DFT results

Formula & Space group & Method & Computed band gap [eV] \\
\hline
ordered SrTe0.25Se0.75 & Pmmm, No. 47 & r2SCANh+SOC & 2.75 \\